DFT results

compound & space group & system & method & remark & result \\
\hline
Ca$_{2}$BiMnTe$_{4}$ & Imma, #74 & - & r²SCAN & - & formation energy -1.0 eV atom⁻¹ \\
Sr2EuNb4O8Te & P21/m & - & r²SCAN & - & shear modulus of elasticity 57 GPa; E-modulus 147 GPa \\
Nb$_{4}$WSi$_{3}$ & I4/mcm, #140 & - & r2SCAN, from the Fermi surface & - & average plasma frequency 3.03 eV \\
V$_{2}$IClF$_{4}$ & Pmma, #51 & - & r2SCAN+U+rVV10 & the magnetic order is undecided & net magnetization 0.5 μ_B/atom \\
HfSe2 & R-3m & gap: HSE06, wavelength: 248, period: 100, width: 30, height: 150 & Meep, on r2SCAN with the gap of HSE06 & - & ER of the wire-grid polarizer (WGP) at 248 nm 17.1 dB; transmittance of the wire-grid polariser at a wavelength of 248 nm 57 % \\
Be3PdTe4 & P42/mmc & temperature: 300 & r2SCAN+rVV10 & - & κ$_{L}$ along the highest-κ direction at room temperature (r2SCAN, BTE) 28.40 W/mK; isotope-pure κ$_{ph}$ at room temperature, averaged over directions (BTE, r2SCAN) 25.35 W/mK; 4ph scattering rate Γ$_{4ph}$ normalised by the total rate for heat-carrying modes at room temperature (BTE with r2SCAN force constants) 7.2 %; r2SCAN BTE mean free path Λ$_{50}$ at 50% thermal conductivity accumulation at room temperature 78.8 nm; a-axis lattice thermal conductivity at room temperature (r2SCAN, phonon BTE) 28.40 W/mK; lattice thermal conductivity along the b axis at room temperature (BTE, r2SCAN) 28.40 W/mK \\
ZnBe$_{3}$Se$_{4}$ & P-4m2, #115 & (100) surface & r2SCAN+rVV10 & - & surface formation energy 0.7 J/m2 \\
Li$_{2}$CuIn$_{2}$AlTe$_{6}$ & I-42d, #122 & - & r2SCAN with the gap of HSE06, with independent particles & - & 248 nm k value of the film 1.67; film RI at 248 nm 2.77 \\